Relaxed structures from a DFT study of interstitial Li at the P core of the 90° Shockley partial in GaP (F-43m)

They can include metastable forms and reference structures, such as a clean host or a free molecule. Learned potentials proposed many of the starting structures, and made any amorphous part.

The defect in the dipole's cell (Ga288LiP288, charge -3), relaxed in r2SCAN:
577
Lattice="18.8726 -18.9398 0.0166 21.1277 18.9398 -0.0294 0 0 15.4207" pbc="T T T"
Ga 21.837 -15.372 0.015
P 21.744 -13.008 0.014
Ga 17.293 -12.226 0.012
Ga 23.94 -12.176 0.011
P 10.548 -9.872 0.012
P 17.269 -9.859 0.014
P 23.919 -9.829 0.015
Ga 19.501 -9.07 0.018
Ga 26.136 -9.049 0.008
P 19.538 -6.708 0.024
P 26.16 -6.702 0.024
Ga 8.261 -5.877 0.015
Ga 15.092 -5.906 0.011
Ga 21.768 -5.91 0.028
Ga 28.381 -5.938 0.04
P 21.879 -3.552 0.038
P 28.436 -3.589 0.049
P 8.173 -3.514 0.015
P 15.216 -3.544 0.012
Ga 17.489 -2.761 0.025
Ga 3.658 -2.75 0.009
Ga 24.112 -2.75 0.042
P 17.813 -0.411 0.029
Ga 1.064 0.401 0.011
Ga 20.048 0.398 0.035
Ga 26.615 0.36 0.019
P 27.044 2.72 0.026
P 20.326 2.756 0.024
P 13.802 2.89 0.007
Ga 29.365 3.443 0.042
Ga 15.997 3.606 0.018
Ga 22.575 3.552 0.031
P 29.408 5.849 0.003
P 16.069 5.946 0.014
P 22.677 5.919 0.016
Ga 11.666 6.732 -0.011
Ga 18.274 6.723 0.009
Ga 24.919 6.7 0.02
Ga 31.658 6.664 -0.016
P 11.661 9.069 0
P 18.294 9.074 0
P 24.95 9.071 0.002
Ga 13.884 9.799 0.004
Ga 20.503 9.87 -0.004
Ga 27.186 9.864 0.004
P 13.872 12.128 0.011
P 20.467 12.229 -0.019
P 27.162 12.236 -0.011
Ga 22.678 13.024 -0.017
Ga 30.668 -2.911 0.127
P 3.311 -0.395 0.067
P 24.361 -0.396 0.06
Ga 7.592 0.399 0.053
Ga 13.371 0.592 0.251
P 31.249 -0.612 0.518
Ga 11.15 0.593 1.307
P 33.3 -0.606 1.59
P 11.763 -3.43 1.796
P 10.542 2.839 1.837
P 16.318 -16.176 1.926
Ga 18.529 -15.37 1.937
P 18.423 -13.01 1.938
P 25.036 -12.97 1.924
Ga 13.895 -12.267 1.933
Ga 20.64 -12.217 1.941
P 13.9 -9.874 1.932
P 20.613 -9.857 1.943
P 27.213 -9.845 1.932
Ga 16.144 -9.074 1.943
Ga 22.828 -9.051 1.947
Ga 29.43 -9.11 1.947
Ga 9.432 -9.037 1.945
P 9.445 -6.636 1.936
Ga 11.703 -5.819 1.877
P 4.827 -3.525 1.945
Ga 33.745 -2.918 1.884
Ga 14.114 -2.7 1.918
Ga 37.8 0.405 1.907
P 4.067 2.77 1.924
P 17.032 2.754 1.944
Ga 32.803 3.409 1.898
Ga 6.235 3.622 1.897
Ga 12.706 3.678 1.911
P 32.779 5.826 1.903
P 19.355 5.916 1.938
P 26.038 5.902 1.947
P 12.756 6.005 1.935
Ga 14.976 6.717 1.94
Ga 21.576 6.714 1.941
Ga 28.3 6.661 1.949
Ga 8.362 6.759 1.887
P 14.985 9.055 1.941
P 21.611 9.079 1.927
P 28.327 9.061 1.927
Ga 17.186 9.846 1.928
Ga 23.836 9.875 1.927
P 17.154 12.195 1.916
P 23.811 12.242 1.915
Ga 19.349 13.002 1.911
Ga 26.038 13.049 1.918
P 19.25 15.357 1.895
Ga 21.436 16.169 1.898
P 21.147 18.531 1.908
P 29.424 -6.782 1.962
P 16.187 -6.701 1.952
P 22.863 -6.697 1.952
Ga 31.647 -6.101 1.97
Ga 18.436 -5.916 1.954
Ga 25.085 -5.902 1.953
P 31.622 -3.804 2.035
P 18.558 -3.553 1.967
P 25.184 -3.549 1.963
Ga 27.414 -2.769 1.982
Ga 7.057 -2.679 1.98
Ga 20.811 -2.75 1.969
P 14.617 -0.384 1.993
P 21.084 -0.394 1.985
P 27.643 -0.413 1.973
Ga 4.454 0.414 1.981
Ga 16.814 0.391 1.976
Ga 23.343 0.404 1.999
P 30.459 2.656 1.981
P 23.672 2.761 1.962
Ga 25.962 3.521 1.974
Ga 19.249 3.553 1.952
P 6.739 -0.322 2.105
Ga 29.862 0.337 2.154
P 11.303 -0.348 3.531
Ga 34.279 0.331 3.647
P 36.63 -0.412 3.749
P 12.805 -6.638 3.838
P 34.844 -3.613 3.839
Ga 10.748 -2.642 3.775
Ga 1.09 0.407 3.846
P 34.023 2.702 3.799
P 13.732 2.767 3.828
P 7.275 2.897 3.846
Ga 36.263 3.526 3.811
Ga 9.47 3.67 3.781
P 9.461 6.008 3.807
Ga 31.663 6.659 3.842
Ga 27.212 9.901 3.848
P 20.461 12.214 3.84
P 27.216 12.292 3.84
Ga 16.046 12.976 3.841
Ga 22.671 13.012 3.84
P 22.562 15.371 3.828
Ga 18.126 16.177 3.804
P 19.648 -16.171 3.863
Ga 21.85 -15.368 3.871
P 15.054 -13.039 3.855
P 21.746 -13.009 3.868
Ga 17.286 -12.237 3.863
Ga 23.949 -12.206 3.866
P 10.551 -9.875 3.866
P 17.271 -9.868 3.866
P 23.917 -9.853 3.871
Ga 19.503 -9.073 3.87
Ga 26.126 -9.066 3.865
Ga 12.782 -9.035 3.853
P 19.548 -6.711 3.875
P 26.14 -6.725 3.88
Ga 28.353 -5.967 3.887
Ga 15.071 -5.878 3.877
Ga 21.778 -5.904 3.879
Ga 8.333 -5.773 3.87
P 28.378 -3.639 3.915
P 15.164 -3.507 3.89
P 21.904 -3.547 3.886
P 8.354 -3.358 3.876
Ga 30.567 -2.881 3.934
Ga 3.638 -2.76 3.862
Ga 17.456 -2.745 3.89
Ga 24.142 -2.741 3.901
P 30.988 -0.636 3.876
P 3.315 -0.4 3.867
P 17.781 -0.395 3.948
P 24.443 -0.394 3.909
Ga 13.511 0.388 3.901
Ga 20.027 0.402 3.921
P 27.063 2.715 3.912
P 20.328 2.76 3.881
Ga 29.382 3.436 3.935
Ga 15.944 3.539 3.864
Ga 22.576 3.56 3.884
P 29.416 5.845 3.892
P 16.042 5.898 3.864
P 22.684 5.93 3.868
Ga 18.254 6.692 3.864
Ga 24.928 6.719 3.867
Ga 11.667 6.759 3.861
P 18.285 9.049 3.853
P 11.662 9.09 3.866
P 24.969 9.096 3.853
Ga 13.888 9.807 3.877
Ga 20.494 9.854 3.854
P 13.872 12.134 3.889
Ga 26.743 0.335 4.017
Ga 7.728 0.591 4.105
Ga 9.943 0.586 5.174
P 33.512 -0.447 5.675
Ga 37.738 0.389 5.693
P 10.514 2.832 5.691
Ga 8.369 6.755 5.75
P 19.243 15.37 5.738
P 21.137 18.543 5.735
P 16.292 -16.184 5.771
Ga 18.513 -15.383 5.786
P 18.415 -13.018 5.792
P 25.037 -12.967 5.806
Ga 13.922 -12.237 5.782
Ga 20.634 -12.224 5.796
P 13.914 -9.856 5.777
P 20.608 -9.861 5.799
P 27.221 -9.842 5.79
Ga 16.155 -9.068 5.791
Ga 22.824 -9.054 5.796
Ga 29.434 -9.084 5.808
Ga 9.431 -9.036 5.792
P 29.432 -6.752 5.817
P 16.199 -6.701 5.791
P 22.859 -6.7 5.807
P 9.443 -6.638 5.795
Ga 31.645 -6.023 5.827
Ga 18.446 -5.917 5.8
Ga 25.081 -5.905 5.809
Ga 11.699 -5.822 5.783
P 4.805 -3.552 5.782
P 18.572 -3.558 5.802
P 25.185 -3.559 5.828
P 11.749 -3.429 5.785
Ga 20.824 -2.753 5.81
Ga 33.746 -2.799 5.755
Ga 7.02 -2.695 5.785
Ga 14.069 -2.679 5.839
Ga 27.393 -2.705 5.835
P 21.122 -0.4 5.82
Ga 4.302 0.406 5.823
Ga 23.365 0.402 5.819
P 30.635 2.643 5.849
P 4.063 2.775 5.787
P 17.009 2.753 5.802
P 23.668 2.764 5.811
Ga 19.239 3.544 5.803
Ga 25.945 3.545 5.814
Ga 32.875 3.48 5.767
Ga 6.239 3.625 5.795
Ga 12.716 3.585 5.762
P 12.745 5.94 5.775
P 19.349 5.91 5.795
P 26.031 5.92 5.798
P 32.822 5.873 5.764
Ga 14.962 6.688 5.791
Ga 21.574 6.707 5.794
Ga 28.287 6.693 5.793
P 14.984 9.028 5.795
P 21.608 9.071 5.782
P 28.321 9.081 5.78
Ga 17.185 9.833 5.777
Ga 23.834 9.862 5.781
P 17.158 12.182 5.759
P 23.804 12.227 5.768
Ga 19.346 13.01 5.761
Ga 26.029 13.028 5.763
Ga 21.432 16.179 5.75
P 31.621 -3.699 5.852
P 6.486 -0.379 5.861
P 27.911 -0.444 5.878
Ga 16.649 0.401 5.864
P 14.357 -0.326 5.962
Ga 31.185 0.293 5.962
P 9.793 -0.369 7.38
Ga 34.574 0.353 7.549
Ga 10.397 -2.665 7.623
Ga 9.487 3.641 7.635
P 19.637 -16.174 7.716
Ga 21.838 -15.371 7.725
P 15.064 -13.019 7.713
P 21.745 -13.008 7.724
Ga 17.294 -12.225 7.721
Ga 23.94 -12.175 7.721
P 10.548 -9.868 7.721
P 17.271 -9.858 7.723
P 23.919 -9.828 7.725
Ga 12.79 -9.06 7.707
Ga 19.502 -9.068 7.727
Ga 26.136 -9.048 7.718
P 12.833 -6.678 7.691
P 19.54 -6.707 7.733
P 26.16 -6.702 7.734
Ga 8.261 -5.877 7.724
Ga 15.092 -5.905 7.72
Ga 21.772 -5.907 7.735
Ga 28.379 -5.935 7.748
P 21.885 -3.55 7.745
P 34.853 -3.648 7.662
P 8.173 -3.514 7.726
P 15.216 -3.544 7.721
Ga 3.659 -2.75 7.72
Ga 17.488 -2.76 7.732
Ga 24.12 -2.746 7.742
P 17.81 -0.41 7.734
P 36.784 -0.424 7.668
Ga 26.678 0.336 7.668
Ga 1.067 0.402 7.721
Ga 20.044 0.399 7.731
P 27.052 2.713 7.725
P 34.073 2.698 7.68
P 7.328 2.784 7.701
P 20.327 2.756 7.733
P 13.802 2.89 7.717
Ga 29.366 3.444 7.722
Ga 15.996 3.607 7.728
Ga 22.576 3.553 7.737
Ga 36.287 3.552 7.682
P 16.069 5.947 7.724
P 22.677 5.92 7.726
P 29.41 5.851 7.708
P 9.456 5.982 7.672
Ga 11.666 6.732 7.7
Ga 18.274 6.723 7.72
Ga 24.921 6.698 7.729
Ga 31.658 6.669 7.687
P 11.661 9.069 7.71
P 18.295 9.074 7.71
P 24.951 9.07 7.714
Ga 13.883 9.802 7.717
Ga 20.503 9.87 7.706
Ga 27.186 9.865 7.709
P 13.869 12.132 7.725
P 20.467 12.229 7.691
P 27.162 12.236 7.698
Ga 16.054 12.951 7.682
Ga 22.679 13.024 7.693
P 22.575 15.383 7.68
Ga 18.136 16.149 7.672
P 28.429 -3.588 7.756
Ga 30.659 -2.922 7.839
P 3.313 -0.395 7.779
P 24.398 -0.396 7.753
Ga 7.593 0.399 7.764
Ga 13.37 0.593 7.961
P 31.237 -0.622 8.205
Ga 11.151 0.593 9.018
P 33.299 -0.603 9.264
P 11.764 -3.429 9.507
P 10.542 2.839 9.548
P 16.32 -16.176 9.63
Ga 18.53 -15.37 9.645
P 18.423 -13.01 9.647
P 25.037 -12.97 9.634
Ga 13.899 -12.264 9.641
P 13.901 -9.873 9.642
P 27.213 -9.845 9.641
P 9.445 -6.635 9.647
Ga 11.704 -5.818 9.587
Ga 33.744 -2.916 9.584
Ga 14.114 -2.7 9.628
Ga 37.795 0.405 9.6
P 4.068 2.77 9.634
Ga 32.813 3.416 9.592
Ga 6.235 3.622 9.607
Ga 12.706 3.678 9.622
P 32.782 5.83 9.608
P 19.355 5.915 9.648
P 12.756 6.005 9.645
Ga 28.295 6.67 9.641
Ga 8.363 6.759 9.597
P 21.611 9.079 9.637
P 28.327 9.066 9.635
Ga 17.186 9.846 9.638
Ga 23.836 9.875 9.637
P 17.154 12.195 9.622
P 23.811 12.242 9.625
Ga 19.348 13.003 9.62
Ga 26.039 13.048 9.628
P 19.249 15.357 9.6
Ga 21.435 16.169 9.606
P 21.144 18.532 9.613
Ga 20.64 -12.217 9.651
P 20.612 -9.857 9.653
Ga 16.145 -9.074 9.652
Ga 22.828 -9.052 9.657
Ga 29.431 -9.11 9.656
Ga 9.434 -9.035 9.653
P 29.425 -6.781 9.669
P 16.187 -6.7 9.661
P 22.862 -6.698 9.662
Ga 31.646 -6.094 9.686
Ga 18.436 -5.916 9.662
Ga 25.085 -5.904 9.662
P 18.556 -3.553 9.674
P 4.828 -3.525 9.655
P 25.18 -3.55 9.671
Ga 20.808 -2.751 9.671
Ga 27.411 -2.771 9.687
Ga 7.057 -2.679 9.691
P 14.618 -0.384 9.702
P 21.074 -0.395 9.68
P 27.634 -0.41 9.685
Ga 4.455 0.414 9.692
Ga 16.815 0.391 9.684
Ga 23.326 0.407 9.664
P 30.464 2.665 9.676
P 17.033 2.754 9.654
P 23.677 2.76 9.67
Ga 25.975 3.508 9.666
Ga 19.249 3.553 9.661
P 26.04 5.894 9.659
Ga 14.976 6.717 9.65
Ga 21.577 6.714 9.65
P 14.985 9.055 9.652
P 31.618 -3.792 9.756
P 6.74 -0.322 9.816
Ga 29.876 0.333 9.821
P 11.304 -0.348 11.242
Ga 34.288 0.336 11.32
P 36.633 -0.413 11.447
P 12.806 -6.637 11.548
P 34.847 -3.615 11.539
Ga 10.749 -2.642 11.486
P 34.03 2.701 11.496
P 13.732 2.767 11.538
Ga 36.273 3.526 11.517
Ga 9.47 3.67 11.492
P 9.461 6.008 11.518
Ga 31.681 6.669 11.549
P 20.461 12.214 11.549
Ga 16.048 12.972 11.548
Ga 22.671 13.013 11.55
P 22.562 15.372 11.537
Ga 18.13 16.175 11.51
P 19.648 -16.171 11.572
Ga 21.85 -15.368 11.581
P 15.054 -13.04 11.564
P 21.745 -13.01 11.579
Ga 17.287 -12.238 11.572
Ga 23.949 -12.207 11.576
P 10.554 -9.87 11.577
P 17.269 -9.87 11.576
P 23.916 -9.854 11.582
Ga 19.501 -9.076 11.58
Ga 26.127 -9.067 11.575
Ga 12.786 -9.032 11.563
P 19.542 -6.715 11.585
P 26.139 -6.726 11.59
Ga 28.355 -5.975 11.596
Ga 15.072 -5.878 11.587
Ga 21.771 -5.911 11.588
Ga 8.333 -5.773 11.58
P 21.886 -3.555 11.594
P 28.378 -3.645 11.62
P 15.164 -3.507 11.6
P 8.355 -3.358 11.587
Ga 3.638 -2.76 11.572
Ga 24.121 -2.764 11.604
Ga 17.456 -2.745 11.599
P 30.943 -0.605 11.636
P 3.313 -0.4 11.576
P 24.348 -0.407 11.602
Ga 1.087 0.407 11.553
Ga 13.514 0.388 11.612
Ga 20.027 0.402 11.625
P 27.076 2.696 11.628
P 20.33 2.759 11.59
P 7.275 2.897 11.556
Ga 15.944 3.538 11.574
Ga 29.409 3.522 11.607
Ga 22.577 3.558 11.591
P 16.043 5.896 11.574
P 22.685 5.928 11.578
P 29.417 5.89 11.601
Ga 18.254 6.691 11.574
Ga 24.928 6.717 11.575
Ga 11.667 6.759 11.571
P 18.285 9.049 11.562
P 11.663 9.09 11.576
P 24.969 9.094 11.563
Ga 13.888 9.807 11.587
Ga 20.494 9.854 11.564
Ga 27.211 9.901 11.559
P 13.874 12.134 11.6
P 27.216 12.292 11.551
Ga 30.561 -2.87 11.657
P 17.782 -0.395 11.656
Ga 26.596 0.294 11.683
Ga 7.729 0.591 11.816
Li 29.175 0.898 12.488
Ga 9.943 0.586 12.884
P 33.629 -0.459 13.388
Ga 37.734 0.389 13.401
P 10.514 2.833 13.402
P 19.243 15.371 13.447
P 21.135 18.543 13.442
P 16.291 -16.185 13.482
Ga 18.513 -15.385 13.496
P 18.413 -13.021 13.502
P 25.037 -12.967 13.516
Ga 13.927 -12.238 13.493
Ga 20.632 -12.227 13.507
P 13.913 -9.857 13.488
P 20.604 -9.865 13.51
P 27.221 -9.841 13.501
Ga 16.155 -9.07 13.502
Ga 22.819 -9.062 13.507
Ga 29.436 -9.085 13.519
Ga 9.433 -9.037 13.505
P 29.434 -6.751 13.528
P 16.197 -6.703 13.501
P 22.848 -6.709 13.518
P 9.443 -6.638 13.507
Ga 31.648 -6.022 13.536
Ga 18.444 -5.918 13.511
Ga 25.068 -5.923 13.521
Ga 11.699 -5.822 13.495
P 4.805 -3.553 13.492
P 18.568 -3.559 13.514
P 25.153 -3.58 13.539
P 11.75 -3.43 13.496
Ga 20.818 -2.756 13.523
Ga 27.363 -2.785 13.544
Ga 33.763 -2.826 13.468
Ga 7.019 -2.695 13.495
Ga 14.071 -2.68 13.55
P 21.106 -0.402 13.534
Ga 4.301 0.406 13.533
Ga 23.338 0.408 13.544
P 4.062 2.775 13.497
P 17.01 2.752 13.513
P 23.668 2.765 13.521
Ga 19.24 3.543 13.513
Ga 25.946 3.542 13.529
Ga 32.914 3.482 13.472
Ga 6.239 3.625 13.505
Ga 12.716 3.585 13.473
P 12.745 5.94 13.486
P 19.35 5.909 13.505
P 26.029 5.917 13.507
P 32.824 5.872 13.476
Ga 14.962 6.686 13.501
Ga 21.574 6.705 13.504
Ga 28.28 6.699 13.52
Ga 8.369 6.756 13.46
P 14.985 9.026 13.503
P 21.608 9.07 13.492
P 28.321 9.084 13.493
Ga 17.185 9.832 13.487
Ga 23.834 9.863 13.49
P 17.158 12.182 13.468
P 23.803 12.228 13.477
Ga 19.347 13.01 13.47
Ga 26.028 13.028 13.474
Ga 21.433 16.179 13.459
P 31.626 -3.693 13.563
P 27.688 -0.503 13.598
P 6.485 -0.379 13.571
Ga 16.655 0.4 13.576
P 30.654 2.657 13.573
P 14.361 -0.326 13.673
Ga 31.42 0.284 13.734
P 9.792 -0.369 15.089
Ga 10.397 -2.665 15.333
Ga 34.598 0.349 15.314
Ga 9.487 3.641 15.345
P 19.635 -16.174 15.428
P 15.064 -13.021 15.426
Ga 12.79 -9.062 15.419
P 12.832 -6.68 15.402
P 34.86 -3.651 15.383
P 36.805 -0.425 15.389
P 34.075 2.694 15.402
P 7.328 2.784 15.411
Ga 36.29 3.551 15.397
P 9.456 5.982 15.382
Ga 16.057 12.947 15.395
P 22.574 15.383 15.39
Ga 18.143 16.147 15.386
